First-principles data

hexagonal barium aluminum oxide (#182), +2.4% uniaxial deformation along [0001] | MS2 | electron effective mass 0.44 m_e
orthorhombic Sn2Al2AgLiSe8 (#44), +1.5% uniaxial deformation along [001] | TASK | onset of strong absorption (10 per μm) 3.066 eV | reflectance at 589 nm 21.12 % | refractive index at 589 nm 2.662 | extinction coefficient at 589 nm 0.298 | refractive index at 193 nm 2.709 | extinction coefficient at 193 nm 1.891
cubic NbMn2Ga intermetallic (#225), spins antiparallel between neighbouring (110) planes | AM05 | density of states within about 0.4 eV of the Fermi level 0.902 states/eV per atom | largest spin moment on one atom 1.241 μB
scheelite lutetium orthoniobate, +0.8% isotropic strain within the (001) plane | HSE06 | lattice constant a 5.187 Å | lattice constant c 10.81 Å | density 7.577 g/cm³ | mean distance to the nearest neighbour 1.942 Å | shortest distance from Nb to its first shell of neighbours 1.865 Å | longest distance from Nb to its first shell of neighbours 1.865 Å
trigonal Ag2PbC2O6 (#147) | mBEEF (remark: doubtful) | hole mass (harmonic mean over directions) 4.806 m_e
hexagonal GePBr (#186), pressurized to 2 GPa | CHGNet 0.3.0+D3(BJ) (machine-learned potential) (remark: without LO-TO splitting) | highest zone-center phonon 270 cm-1
triclinic CuNa2AsO4 (#1) | MACE-MPA-0 (machine-learned potential) (remark: doubtful) | volume 14.2 Å³/atom
SrCa3Ir2Ag2N2 (Fmmm) | HSE06 | bulk modulus 80 GPa
triclinic palladium indium fluoride PdInF6 (#2), -2.4% uniaxial deformation along [100] | PBEsol | energy relative to the unstrained cell 1.139 meV/atom | uniaxial stress, positive in tension -0.488 GPa
RbKHgSb (P-3m1) | MS-B86bl | volume 41.1 Å³/atom
tetragonal Fe3CoMnNi intermetallic (#99), -0.8% isotropic strain within the (001) plane | rMS-RPBEl | density of states within about 0.2 eV of the Fermi level 0.966 states/eV per atom | spin polarisation near the Fermi level -37.25 % | largest spin moment on one atom 2.905 μB
tetragonal RhCo3Al4 intermetallic (#123), +2.25% strain along [001], no Poisson relaxation | PBEsol | computed band gap 0.00 eV
AuRhO2 (R-3m), +3.6% shear strain between [1-100] and [0001] | r2SCAN | median energy of the optical transitions 3.485 eV | energy relative to the unstrained cell 1.570 meV/atom | shear stress 1.095 GPa
orthorhombic PtZn7Cd intermetallic (#42) | r2SCAN | elastic Debye temperature 217.8 K
tetragonal Sr2Cs2PAs (#99), -0.75% isotropic strain within the (001) plane | PBEsol | computed band gap 1.18 eV
orthorhombic BiCuPdSeS (#36) | PBEsol+DMFT | largest lasting moment of a d shell in the paramagnet 0.036 μB | largest instantaneous moment of a d shell 0.829 μB | mass enhancement of the quasiparticles 1.015